DFT results

According to ωB97M-V//r²SCAN+rVV10, EtSH adsorbed on Si(100)-(2×1), with one F on each dimer atom (molecular adsorption, coverage 0.85 nm⁻²) (remark: not checked against measurements) has an E_slab+ads − E_slab − E_ads,free of -0.46 eV.
At the optB88-vdW//rev-vdW-DF2 level, CH3CHCH2 adsorbed on (100)-oriented CoSi with Co/Si termination after predeposition of 15.4 Si atoms/nm² (simulation cell of 1.17 nm² in the surface plane) (remark: the same calculation in rev-vdW-DF2 missed its lab check on clean surfaces; the surface itself rearranges) shows a chemisorption or physisorption energy (negative if bound) of -1.74 eV and a change in adsorbate binding energy from the clean surface (positive = weakened, negative = strengthened) of -0.46 eV.
At the r²SCAN+rVV10 level, MnCp2 adsorbed on bare Cu(111) (molecular adsorption, coverage 1.14 nm⁻²) (remark: this method missed its lab check) shows an E_slab+ads − E_slab − E_ads,free of -0.82 eV.
At the rev-vdW-DF2 level, SF6 adsorbed on a bare NiAl(110) slab (molecular adsorption, coverage 1.08 nm⁻²) (remark: the same calculation in r2SCAN+rVV10 missed its lab check; at best metastable, as a reacted form is lower in r2SCAN+rVV10) shows an E_slab+ads − E_slab − E_ads,free of -0.18 eV.
At the RPBE-D3//r²SCAN+rVV10 level, GaMe3 adsorbed on hydroxylated monoclinic HfO2(001), with 7.6 bridging OH per nm² (molecular adsorption, coverage 0.95 nm⁻²) (remark: not checked against measurements) shows an E_slab+ads − E_slab − E_ads,free of -0.83 eV.
At the ωB97M-V//r²SCAN+rVV10 level, (CH3)2AlCl adsorbed on unterminated MgO(100) (molecular adsorption, coverage 0.71 nm⁻²) (remark: not checked against measurements; counts from the monomer, though the vapour can be largely dimers) shows an E_slab+ads − E_slab − E_ads,free of -2.30 eV.
At the r²SCAN+rVV10//rev-vdW-DF2 level, BCl3 on Mo(321) (remark: the same calculation in rev-vdW-DF2 missed its lab check; some starts fell apart, so it may be short-lived) shows a chemisorption or physisorption energy (negative if bound) of -2.66 eV and a reaction energy to form it from the gases HCl, BH3 and H2 of -5.07 eV.
According to RPBE//rev-vdW-DF2, CH3NCH2 on W(110) (remark: the same calculation in rev-vdW-DF2 missed its lab check) has a chemisorption or physisorption energy (negative if bound) of -1.78 eV and a reaction energy to form it from the gases CH4, NH3 and H2 of 1.54 eV.
According to RPA+rSE@PBEsol//r²SCAN+rVV10, NH3 adsorbed on α-cristobalite SiO2(101) with 4.9 NH2 per nm² (coverage 0.61 per nm², intact) (remark: not checked against measurements; the surface is metastable, as it has a lower form) has an E_slab+ads − E_slab − E_ads,free of -0.40 eV.
According to rev-vdW-DF2, Mo(CO)6 on clean Ir(111) (molecular adsorption, coverage 0.98 nm⁻²) (remark: the same calculation in r2SCAN+rVV10 missed its lab check; at best metastable, as a reacted form is lower in r2SCAN+rVV10) has an E_slab+ads − E_slab − E_ads,free of -2.78 eV.
According to r²SCAN+rVV10//rev-vdW-DF2, AlBr2Cl adsorbed on Al/Sc-terminated Al3Sc(111) (remark: the same calculation in rev-vdW-DF2 missed its lab check) has a chemisorption or physisorption energy (negative if bound) of -2.04 eV and an E_f (vs. Al(s), HBr(g), HCl(g), H2(g)) of -5.16 eV.
According to r²SCAN+rVV10, TiCl4 adsorbed on the bare a-InGaZnO4 surface (a = amorphous) (molecular adsorption, coverage 0.86 nm⁻²) (remark: not checked against measurements; one small patch, and a learned potential made the glass) has an E_slab+ads − E_slab − E_ads,free of -3.18 eV.